Computed values

PbTe (space group #194), (11-20) face, 9.0 Å film by HISS → calculated smallest direct gap 1.642 eV; vs measured: bulk PbTe (rocksalt, Fm-3m): smallest direct gap 0.32 eV (300 K, direct)
CaIrNi (space group #12), neutral Ni-on-Ir antisite defect (NiIr), 36-atom cell by optB88-vdW → density of states within about 0.4 eV of the Fermi level 0.763 states/eV per atom
PbZn2CdSSe3 (space group Pmm2) by AM05 (remark: doubtful: it includes the strain energy of another functional's geometry) → formation energy -0.49 eV per atom
AcTlSe2 (space group #166), (11-20) face, 13.5 Å film by DFT-r2SCAN → ionization energy 4.32 eV
NbCr2Se6 (space group #12), isolated sheet, 2 layers by r²SCAN+rVV10 → magnetic moment 0.59 μB per atom
La3Pd6Zn2Al (space group P-3m1), (10-10) surface, 4.9 Å film by DFT-r2SCAN → work function 3.95 eV
Y2CS (space group #166), neutral C-site vacancy (VC), 28-atom cell, from the pure elements by r²SCAN+D3(BJ)-ATM+SOC → formation energy 1.27 eV
BeZn3SeTe3 (space group Cm) by PBEsol+D3(BJ) → hole mass (harmonic mean over directions) 0.279 m_e
CaRuFeSi2 (space group #119), Mo dopant on a Fe site (MoFe), 1 in 5 by DFT (LDA) → density of states within about 0.4 eV of the Fermi level 0.774 states/eV per atom
ordered Ga0.8Al0.2P (space group #160), neutral Ga-site vacancy (VGa) (site 1 of 4), 40-atom cell by DFT-PBEsol (remark: doubtful: the moment doesn't fit the electron count, so bands are partly filled on this k-mesh) → net spin moment of the cell 0.639 μB, largest spin moment on one atom 0.137 μB
Pd3Ag5 (space group #65) by DFT-r2SCAN → density of states within about 0.4 eV of the Fermi level 0.349 states/eV per atom
VAuNi4 (space group F-43m) by PET-OMat-S (machine-learned potential) → volume 12.3 Å³ per atom
C15 LaAl2, neutral La-site vacancy (VLa), 24-atom cell, Al-rich by DFT-r2SCAN → formation energy 0.40 eV
Pd7Ag5 (space group Pmm2) by DFT-r2SCAN → density of states within about 0.4 eV of the Fermi level 0.754 states/eV per atom
Cu2CdSiS3Te (space group Cm), Bi substituting for S (site 1 of 2), 1 in 12 by DFT-PBEsol (remark: doubtful) → net spin moment of the cell 0.148 μB, largest spin moment on one atom 0.025 μB
Pb4SnSSe4 (space group #160), (11-20) face, 8.5 Å film by DFT-r2SCAN → calculated band gap 1.26 eV
BaPdAgSn2 (space group #67), Co dopant on a Pd site (CoPd), 1 in 6 by DFT-PBEsol → lattice constant a 6.693 Å, lattice constant b 6.706 Å, lattice constant c 10.85 Å, mean distance from the doped site to its 5 nearest neighbours 2.553 Å, change in volume per atom -1.080 %
Pd2AuGa2 (space group #127) by DFT-PBEsol → calculated band gap 0.00 eV
ordered InSe0.5S0.5 (space group #44), isolated sheet, 1 layer by r²SCAN+D3(BJ) → calculated smallest direct gap 2.231 eV
ordered Ga0.5Al0.5As0.5Sb0.5 (space group #160), (11-20) face, 4.2 Å film by HSE03 → electron affinity 3.57 eV
Cs2WOBr3Cl2 (space group Fmm2) by PET-MAD-S 1.6 (machine-learned potential) → shear modulus (Hill average) 6.02 GPa, Young's modulus (Hill average) 15.08 GPa, highest zone-centre vibration of the computed cell 990.5 cm⁻¹, energy of mixing from Cs2WOBr5 and Cs2WOCl5 in the I4mm structure 3.513 meV/atom, Poisson's ratio (Hill average) 0.252, longitudinal speed of sound in a polycrystal 2.030 km/s
Ni2Si (space group P4/nmm), (100) surface, 11.9 Å film by MS1 (remark: doubtful: it includes the strain energy of another functional's geometry) → surface energy 2.07 J/m²
SnGeS2Se2 (space group P21/m), sheet, 1 layer by rev-vdW-DF2 (remark: doubtful: it includes the strain energy of another functional's geometry) → formation energy -0.18 eV per atom
HfTi3N (space group #31), neutral Hf interstitial (Hf_i), 30-atom cell, from the pure elements by PET-OMAD-S (machine-learned potential) → formation energy 3.07 eV
HfNi2B2 (space group #139) by HSEsol → calculated band gap 0.00 eV
ScAuSn (space group #186), (10-10) face, 11.8 Å film by HSEsol → calculated band gap 0.00 eV
Ca5MgS6 (space group C2/m), (010) surface, 17.7 Å film by HSE12s → ionization energy 4.97 eV
BaZrAs2O8 (space group #147), Ge dopant on an As site (GeAs), 1 in 6 by TASK → net spin moment of the cell 0.998 μB, largest spin moment on one atom 0.528 μB
SrY4Se5 (space group #12) by DFT-HSE06 (remark: doubtful: it includes the strain energy of another functional's geometry) → formation energy -2.01 eV per atom
rock-salt PbSe (space group Fm-3m), Ni substituting for Pb, 1 in 16 by DFT-HSE06 (remark: doubtful: it includes the strain energy of another functional's geometry) → substitution energy 0.82 eV
LuLi4Ag (space group P6/mmm) by SOGGA (remark: doubtful: the cell and its end members may not have kept one structure) → energy of mixing from LuAg5 and LuLi5 in the C2/m structure -31.96 meV/atom
ordered Mg0.2Zn0.4Hg0.4S0.6Se0.4 (space group #5) by DFT-r2SCAN → formation energy -0.74 eV per atom